- Cs2TeS2 in Cmc21, orthorhombic: N12 mean electron effective mass 0.64 m_e
- ordered Mg0.5Hg0.5Te in Pmn21, orthorhombic: TPSS mean electron effective mass 0.06 m_e
- ordered SnP0.5As0.5 in R3m, rhombohedral: r²SCAN mean electron effective mass 0.41 m_e
- Be2CuGaSe4 in I-42m, tetragonal: v2-sregTM mean electron effective mass 0.44 m_e
- GaAsSiS in P3m1, trigonal: r²SCAN+rVV10 mean electron effective mass 0.48 m_e
- Ag2ScGaSSe3 in P1, triclinic: GGA-PBEsol (remark: doubtful) mean electron effective mass 0.31 m_e
- CsLaSe2 in P-3m1, trigonal: SCAN mean electron effective mass 0.63 m_e
- SrGa2S4 in I422, tetragonal: r²SCAN mean electron effective mass 0.43 m_e
- Ba2CaTe3 in P-3m1, trigonal: GLLB-SC mean electron effective mass 0.39 m_e
- Pb2AlNbO6 in P4/mmm, tetragonal: r²SCAN (remark: doubtful) mean electron effective mass 0.44 m_e
- ordered Mg0.5Cd0.5SiSbP in C2, monoclinic: HLE16 mean electron effective mass 0.15 m_e
- ordered Cs0.5K0.5HI2 in I422, tetragonal: GGA-PBEsol (remark: doubtful) mean electron effective mass 0.31 m_e
- MgSc2SeSTe2 in P1, triclinic: HLE17 mean electron effective mass 2.16 m_e
- Li2SiTeO6 in R3, rhombohedral: r²SCAN mean electron effective mass 0.67 m_e
- Sr3As2P in P-62m, hexagonal: r²SCAN mean electron effective mass 0.22 m_e
- Al4SnSiS2 in I-4: r²SCAN mean electron effective mass 0.35 m_e
- ordered In1.5Al0.5Se3 in Cm, monoclinic: rVV10 mean electron effective mass 0.09 m_e
- ordered Mg0.5Zn0.5Ge0.5Si0.5P2 in I-4, tetragonal: r²SCAN+D3(BJ)-ATM mean electron effective mass 0.49 m_e
- SrPb4Se4S in Immm: GGA-PBEsol (remark: doubtful) mean electron effective mass 0.19 m_e
- BeNa2SiSe4 in I-4, tetragonal: GGA-PBEsol mean electron effective mass 0.23 m_e
- La6IrO12 in R-3, rhombohedral: GGA-PBEsol (remark: doubtful) mean electron effective mass 3.03 m_e
- Rb3TaTe2Po2 in Fmm2, orthorhombic: WC mean electron effective mass 0.82 m_e
- Cs3TaS2Po2 in Fmm2, orthorhombic: GGA-PBEsol mean electron effective mass 0.94 m_e
- Sr2SeH2 in I4/mmm, tetragonal: LDA (VWN) mean electron effective mass 0.38 m_e